DFT results

Task: estimate the HISS result for interstitial H near the interface of nitrided SiO2 on 4H-SiC(11-20) (1.5 Å into the 4H-SiC from interface 2, bonded to 1 N at charge +1, bonded to 2 Si at charge -1) (remark: one site in one model; a metastable level in HSE06; the same calculation in HSE06 missed its lab check).
Answer: transition level above valence band of 4H-SiC (+1/0) 2.34 eV